First-principles data

* orthorhombic Hf0.5Zr0.5O2 between W(001) electrodes, Zr atom (bonded to 4 O at 1.99 to 2.34 Å and 1 N at 2.11 Å; bonded to the added N; 2.3 Å into the orthorhombic Hf0.5Zr0.5O2 from the electrode's outer plane that the polarization points away from) at N on O's site (1.8 Å into the orthorhombic Hf0.5Zr0.5O2 from the electrode's outer plane that the polarization points away from) in a stack: LAK ΔSCF on r²SCAN geometries (remark: atoms' shifts narrowly missed their lab check; one small model of the interface; a final state screened by an electron from the metal, up to 1 eV under the poorly screened one; the oxide's binding energies are probably too high) offset of the solid's Fermi-referenced Zr 3d binding energy from the vacuum-referenced Zr 3d ionization energy of gaseous ZrF4 -9.69 eV